{"formula": "BaIrPtGa2(100) surface", "sg": "No. 129", "case": "10.9 Å film", "xc": "r²SCAN+SOC", "surface energy [J/m2]": 1.06}
{"formula": "AgZnCdTlS4", "sg": "No. 82", "xc": "PBEsol", "calculated band gap [eV]": 0.28}
{"formula": "CoNi2Al2", "case": "(10-11)-oriented film, about 9 Å thick (on the ordered crystal's own axes), with In for the outermost Al", "xc": "PBEsol", "remark": "doubtful", "spin polarisation near the Fermi level [%]": -7.84, "largest spin moment on one atom [μB]": 0.160}
{"formula": "BaZnAl3", "case": "(100) film, about 13 Å thick, with Ga for the outermost Zn", "xc": "HISS", "calculated band gap [eV]": 0.00}